With r²SCAN+rVV10, we obtain for pristine Cu₂O(111) after adsorption of 7.3 HBr/nm² (1.24 nm^2 surface supercell) (remark: a rebuilt layer, which a real surface needn't reach; from a provisional projection) a mean ICOHP of the intact back bonds to Cu before the modification (lifted surface O bonded to 2 H of the added atoms) of -3.28 eV and a mean ICOHP of the intact back bonds to Cu after the modification (lifted surface O bonded to 2 H of the added atoms) of -1.33 eV.